{"compound": "ZrTi2Al4", "space_group": "I4/mmm", "system": "(100) surface, ending in 2 Al over ZrTi2", "method": "r2SCAN", "outer atoms move out from slab middle (Al) [Å]": -0.02}
{"compound": "Ti3Sn7O20", "space_group": "#65", "system": "(100) surface, outermost layer 5 O, subsurface Ti3Sn7O10", "method": "r2SCAN", "outer atoms move out from slab middle (O) [Å]": 0.03}
{"compound": "YbCoC2", "space_group": "#38", "system": "(100) surface, outermost layer half a plane of Yb, subsurface CoC2", "method": "r2SCAN", "outer atoms move out from slab middle (Yb) [Å]": -0.22}
{"compound": "La3AlO6", "space_group": "#36", "system": "(130) surface, outermost layer O, subsurface La", "method": "r2SCAN", "outer atoms move out from slab middle (O) [Å]": -0.34}
{"compound": "Pd5ZnSe", "space_group": "#123", "system": "(001) surface, outermost layer half a plane of Se, subsurface 2 Pd", "method": "r2SCAN", "outer atoms move out from slab middle (Se) [Å]": -0.23}
{"compound": "MgGaN", "space_group": "#129", "system": "(100) surface, outermost layer MgGaN, subsurface MgGaN", "method": "r2SCAN", "outer atoms move out from slab middle (Mg) [Å]": -0.30, "outer atoms move out from slab middle (Ga) [Å]": 0.23, "outer atoms move out from slab middle (N) [Å]": -0.25}
{"compound": "Ca2BiFeO6", "space_group": "#12", "system": "(110) surface, outermost layer half a plane of Bi, subsurface O", "method": "r2SCAN+U", "outer atoms move out from slab middle (Bi) [Å]": -0.05}
{"compound": "Ba6ZrO8", "space_group": "#225", "system": "(110) surface, outermost layer half a plane of Ba, subsurface 2 O", "method": "r2SCAN", "outer atoms move out from slab middle (Ba) [Å]": -0.18}
{"compound": "Pt6Si5", "space_group": "#11", "system": "(10-1) surface, outermost layer Pt (out of PtSi), subsurface PtSi, Si (out of PtSi) and PtSi", "method": "r2SCAN", "outer atoms move out from slab middle (Pt) [Å]": -0.20}
{"compound": "La6As3PS2", "space_group": "#12", "system": "(100) surface, outermost layer La2AsS, subsurface La2AsP", "method": "r2SCAN+rVV10", "outer atoms move out from slab middle (La) [Å]": -0.10, "outer atoms move out from slab middle (S) [Å]": -0.02, "outer atoms move out from slab middle (As) [Å]": 0.06}
{"compound": "lithium hexahydroaluminate (Li3AlH6)", "space_group": "#148", "system": "(11-20) surface, outermost layer half a plane of Li, subsurface 2 H", "method": "r2SCAN", "outer atoms move out from slab middle (Li) [Å]": -0.51}
{"compound": "TiNb4", "space_group": "Fmmm", "system": "(111) surface, ending in half a plane of Ti over Nb", "method": "r2SCAN", "outer atoms move out from slab middle (Ti) [Å]": -0.24}
{"compound": "dimolybdenum nitride (Mo2N)", "space_group": "#194", "system": "(10-10) surface, outermost layer Mo2N, subsurface Mo2N", "method": "r2SCAN", "outer atoms move out from slab middle (Mo) [Å]": -0.15, "outer atoms move out from slab middle (N) [Å]": -0.16}
{"compound": "TiV3O8", "space_group": "#8", "system": "(010) surface, outermost layer TiV3O8, subsurface TiV3O8", "method": "r2SCAN", "outer atoms move out from slab middle (Ti) [Å]": -0.06}
{"compound": "SrCaO2", "space_group": "#141", "system": "(001) surface, outermost layer O, subsurface SrCa", "method": "r2SCAN", "outer atoms move out from slab middle (O) [Å]": -0.10}
{"compound": "SbAsS3", "space_group": "Pnma", "system": "(101) surface, ending in S over S", "method": "r2SCAN+rVV10", "outer atoms move out from slab middle (S) [Å]": -0.29}
{"compound": "La3MnGa5O14", "space_group": "#150", "system": "(10-11) surface, outermost layer half a plane of Ga, subsurface 2 O", "method": "r2SCAN+U", "outer atoms move out from slab middle (Ga) [Å]": -0.17}
{"compound": "Ba3SnP3", "space_group": "#14", "system": "(001) surface, outermost layer Ba, subsurface Ba and Sn", "method": "r2SCAN+rVV10", "outer atoms move out from slab middle (Ba) [Å]": -0.11}
{"compound": "Mg2CdS3", "space_group": "#43", "system": "(100) surface, outermost layer Mg2CdS3, subsurface Mg2CdS3", "method": "r2SCAN", "outer atoms move out from slab middle (S) [Å]": 0.11, "outer atoms move out from slab middle (Mg) [Å]": -0.37, "outer atoms move out from slab middle (Cd) [Å]": -0.41}
{"compound": "AgMo6S8 Chevrel phase", "system": "(10-11) surface, outermost layer half a plane of Ag, subsurface S", "method": "r2SCAN", "outer atoms move out from slab middle (Ag) [Å]": -1.31}
{"compound": "ZnBeTe2", "space_group": "#122", "system": "(110) surface, outermost layer Te, subsurface ZnBe", "method": "r2SCAN+rVV10", "outer atoms move out from slab middle (Te) [Å]": 0.18}
{"compound": "tetragonal barium titanium oxide", "system": "(100) surface, outermost layer half a plane of TiO2, subsurface BaO", "method": "r2SCAN", "outer atoms move out from slab middle (Ti) [Å]": -0.03}
{"compound": "scheelite-type silver pertechnetate", "system": "(112) surface, outermost layer O, subsurface O, O and O", "method": "r2SCAN", "outer atoms move out from slab middle (O) [Å]": 0.12}
{"compound": "BaAg2In5", "space_group": "#71", "system": "(011) surface, outermost layer half a plane of Ba, subsurface In", "method": "r2SCAN", "outer atoms move out from slab middle (Ba) [Å]": -0.31}